When reacted Zr(NEtMe)4 (split into C9H24N3Zr (on O and Si) and C3H8N (on Si)) on dried amorphous SiO2, with strained, exposed Si and 1.4 free OH per nm² (coverage 0.69 per nm²) is calculated with r2SCAN on r2SCAN+rVV10 geometries (remark: one small patch, and a learned potential made the glass; the surface is metastable, as it has a lower form; other products may be lower), the vacuum-level shift upon adsorption (vs. the adsorbate-free surface) is -0.57 eV.

We ran r2SCAN on r2SCAN+rVV10 geometries on the adsorbed product of the step Ru(dmbd)(CO)3 → Ru(dmbd)(CO)2* + CO (dmbd = 2,3-dimethylbutadiene) on hydroxyl-terminated α-Al$_{2}$O$_{3}$(0001) at a bridging OH coverage of 15.3 nm⁻² (surface coverage 0.73 nm⁻²) (remark: the product may have lower forms) and found that its vacuum-level shift upon adsorption (vs. the adsorbate-free surface) is 0.08 eV.